{"compound": "tetragonal CaTiO3", "space_group": "I4/mcm", "system": "-3% uniaxial strain along [110], other dimensions held", "measured": "unstrained CaTiO3 (orthorhombic perovskite, Pnma): smallest direct gap 3.5 eV (Gamma-Gamma, approximate)", "method": "DFT-PBEsol", "theoretical lowest direct band-gap energy E_dir [eV]": 2.300}